Calculated properties

At the r²SCAN on HSE06 geometries level, an In–Ti defect pair (InHf–TiHf) in m-hafnium oxide (charge 0, spin 1/2, about C1 symmetry, nucleus: O with 1 Ti at 2.05 Å, 1 Hf at 2.21 Å and 1 In at 2.34 Å, with the most spin) (remark: a lower, rearranged state exists) shows a ¹⁷O nuclear quadrupole coupling e²Qq/h of -12.5 MHz and a net unpaired spin inside the atomic Voronoi polyhedron of 0.761 electrons.
At the r²SCAN on HSE06 geometries level, Al-site Tc (TcAl) in sapphire (alumina) (charge +2, spin 1, about C1 symmetry, nucleus: O with 1 Tc at 1.85 Å and 3 Al at 1.90 to 2.12 Å, 1.85 Å from the atom with the most spin) shows a ¹⁷O nuclear quadrupole coupling e²Qq/h of -2.51 MHz and a net unpaired spin inside the atomic Voronoi polyhedron of 0.061 electrons.